With MS-B86bl, we obtain for Pd₇Ta (#225) a DOS within ~0.2 eV of EF of 0.810 states/eV per atom.
With r²SCAN, we obtain for NbRb₂Br₆ (#12) a D_calc of 4.137 g/cm3, a nearest-neighbor distance averaged over all atoms of 2.836 angstrom, a lattice parameter a of 12.99 angstrom, a b of 7.501 angstrom, a lattice constant c of 7.499 angstrom and an angle between the a and c axes of the conventional cell of 125.3 °.